First-principles data

When an N atom (bonded to H and 2 C, and to Ru of the surface) of intact adsorbed HNMe2 on (2×2)-O/Ru(0001) (0.25 ML, hcp hollow) (adsorbed at a surface density of 0.99 × 10¹⁴ per cm²) is calculated with r²SCAN ΔSCF on r²SCAN+rVV10 geometries (remark: not checked against measurements), the core-level N 1s binding-energy shift (relative to N bonded to H and 2 C in gaseous HNMe2, after adding the adsorbate-free surface's work function) is 0.10 eV, the initial-state part of the N 1s shift (relative to N bonded to H and 2 C in gaseous HNMe2, after adding the adsorbate-free surface's work function) is 3.04 eV and the final-state (screening) part of the N 1s shift (relative to N bonded to H and 2 C in gaseous HNMe2, after adding the adsorbate-free surface's work function) is -2.94 eV. When an N atom (bonded to 3 B at 1.44 Å; 1.8 Å into the h-BN from the interface) in a stack of h-BN on monolayer WSe2 is calculated with HSE06 ΔSCF on HSE06+D3(BJ) geometries (remark: atoms' shifts narrowly missed their lab check; one small model of the interface), the core-level N 1s binding-energy shift (relative to the mean line inside the h-BN) is -0.08 eV. When an N atom (in C16H41HfN4; bonded to 2 C and Hf; N-C 1.45 to 1.46 Å, N-Hf 2.03 Å; one of 2 alike) of reacted Hf(NEt2)4 (turned into C16H41HfN4 (with H from the slab, on O)) on silanol-terminated SiO2 (α-cristobalite, (101) face) with 4.9 single ≡Si–OH sites per nm² (adsorbed at a surface density of 0.61 × 10¹⁴ per cm²) is calculated with r²SCAN ΔSCF on r²SCAN+rVV10 geometries (remark: not checked against measurements; other products may be lower), the core-level N 1s binding-energy shift (relative to N bonded to 2 C and Hf in gaseous Hf(NEt2)4) is -0.13 eV, the initial-state part of the N 1s shift (relative to N bonded to 2 C and Hf in gaseous Hf(NEt2)4) is 0.42 eV and the final-state (screening) part of the N 1s shift (relative to N bonded to 2 C and Hf in gaseous Hf(NEt2)4) is -0.55 eV. We ran r²SCAN ΔSCF on Mg on Si's site next to P on Si's site in beta-Si3N4 in P63/m (charge -1, atom: N with 1 P at 1.57 Å, 1 Si at 1.70 Å and 1 Mg at 1.98 Å, 1.6 Å from the defect) (remark: such values missed their lab check) and found that its ΔE_B(N 1s) relative to the same site in the perfect lattice is -0.93 eV, its N 1s core-level binding energy shift relative to the average over N sites in the perfect crystal is -0.82 eV, its initial-state contribution to the N 1s core-level shift relative to the same site in the perfect crystal is -0.98 eV and its screening contribution to the N 1s binding-energy shift with respect to the corresponding site in the pristine crystal is 0.05 eV.